Calculated properties

Task: estimate the PBEsol result for Cu3SbS4 (P-43m, no. 215) (-1.2% uniaxial strain along [111]).
Answer: DOS near EF (about ±0.2 eV) 0.283 states/eV per atom, E_strained − E_unstrained 0.705 meV/atom and stress along the uniaxial loading direction (positive for tension) -1.010 GPa

Q: What does optB88-vdW give for NbRuIrCo (Pmmm, no. 47) (at 6 GPa)?
A: The DOS near EF (about ±0.2 eV) is 0.864 states/eV per atom and the average band velocity magnitude at EF is 4.130 10⁵ m/s.

Task: estimate the r2SCAN+D3(BJ) result for CaCu2Sn2 (C2/m, no. 12).
Answer: DOS near EF (about ±0.2 eV) 0.346 states/eV per atom

Q: What does optB88-vdW give for MoPt (P-6m2)?
A: The DOS near EF (about ±0.2 eV) is 0.781 states/eV per atom, the average band velocity magnitude at EF is 5.610 10⁵ m/s, the Drude ħω_p (rms average over x, y and z) is 7.010 eV, the Drude plasma frequency for light polarized in the basal plane is 7.209 eV, the Drude plasma frequency for light polarized along c is 6.595 eV and the (ρλ)_avg over directions is 6.340 10⁻¹⁶ Ω m².

Task: estimate the PBEsol result for MgCuO2 (P4/mmm).
Answer: DOS near EF (about ±0.2 eV) 0.174 states/eV per atom, average band velocity magnitude at EF 6.528 10⁵ m/s, c11 394.6 GPa, c12 233.4 GPa, c13 5.87 GPa and c33 243.9 GPa

Q: What does HISS give for La3Zn2 (I4/mmm)?
A: The DOS near EF (about ±0.2 eV) is 0.645 states/eV per atom.

Q: What does r2SCAN+D3(BJ)-ATM+SOC give for zeta′-Au5Sn (+1.5% uniaxial strain along [0001], other dimensions held)?
A: The DOS near EF (about ±0.2 eV) is 0.261 states/eV per atom.

Q: What does PBEsol give for Co2Ni4In2BC (I4/mmm)?
A: The DOS near EF (about ±0.2 eV) is 0.685 states/eV per atom, the spin polarisation near the Fermi level is -3.25 %, the VRH shear modulus G is 72.89 GPa, the polycrystalline Young's modulus (Hill) is 195.3 GPa, the c11 is 288.3 GPa and the c12 is 200.7 GPa.